Simulation summary

Pt₃Ti₅ (space group P4̄m2) | PBEsol+DMFT | max. long-lived d moment (PM state): 0.159 μ_B | largest instantaneous d-shell moment m_inst: 1.627 μ_B | quasiparticle mass enhancement: 1.171
MnO (space group P6₃mc), keeping the CdO lattice | PBEsol+DMFT | max. long-lived d moment (PM state): 4.882 μ_B | largest instantaneous d-shell moment m_inst: 4.894 μ_B
C₂NNb₆O₃ (space group Cm) | PBEsol+DMFT | max. long-lived d moment (PM state): 0.102 μ_B | largest instantaneous d-shell moment m_inst: 1.639 μ_B | quasiparticle mass enhancement: 1.091
L12 MnNi₃, +1% [001] uniaxial strain | PBEsol+DMFT | max. long-lived d moment (PM state): 3.445 μ_B | largest instantaneous d-shell moment m_inst: 3.624 μ_B
N₃Ti₂Y (space group P3̄m1), keeping the YZr₂N₃ lattice | PBEsol+DMFT | max. long-lived d moment (PM state): 0.134 μ_B | largest instantaneous d-shell moment m_inst: 1.409 μ_B | quasiparticle mass enhancement: 1.240
IrPd (space group P6̄m2) | PBEsol+DMFT | max. long-lived d moment (PM state): 0.062 μ_B | largest instantaneous d-shell moment m_inst: 0.777 μ_B | quasiparticle mass enhancement: 1.045
Ge₂Mo₃SiTi₃ (space group P6̄2m), -1% [0001] uniaxial strain | PBEsol+DMFT | max. long-lived d moment (PM state): 0.151 μ_B | largest instantaneous d-shell moment m_inst: 1.752 μ_B | quasiparticle mass enhancement: 1.141
NbTaW (space group Imma) | PBEsol+DMFT | max. long-lived d moment (PM state): 0.080 μ_B | largest instantaneous d-shell moment m_inst: 1.745 μ_B | quasiparticle mass enhancement: 1.047